First-principles data

NiPtO3 [P2_1/c] / r2SCAN+U / bulk modulus K 214 GPa
Ti3NbC3N [Pm-3m] / DFT-r2SCAN / bulk modulus K 286 GPa
Ti5Pd2C4 [R-3m] / DFT-r2SCAN / bulk modulus K 205 GPa
KGaGe [P4/nmm] / r2SCAN+rVV10 / bulk modulus K 29 GPa
Ba2ThN2 [R-3m] / r2SCAN+U / bulk modulus K 46 GPa
NiOs15As32 [C2/m] / DFT-r2SCAN / bulk modulus K 175 GPa
SnSiO3 [P2/c] / DFT-r2SCAN / bulk modulus K 83 GPa
NdTaO4 [C2/c] / DFT-r2SCAN / bulk modulus K 148 GPa
Sc6(CN2)3N4 [C2/m] / DFT-r2SCAN / bulk modulus K 130 GPa
AgPS [Pnma] / DFT-r2SCAN / bulk modulus K 61 GPa
Ag6BiO8(CO3) [Imm2] / r2SCAN+rVV10 / bulk modulus K 129 GPa
Li2BiSbO6 [P2/c] / DFT-r2SCAN / bulk modulus K 101 GPa
Tl4RhRu3O14 [Pmma] / DFT-r2SCAN / bulk modulus K 174 GPa
ThCr2Si2-type SmCo2Si2 / DFT-r2SCAN / bulk modulus K 150 GPa
Ba4Zn5As4O3 [Pmna] / r2SCAN+rVV10 / bulk modulus K 59 GPa
Mg3Si4O10(O2) [Cc] / r2SCAN+rVV10 / bulk modulus K 71 GPa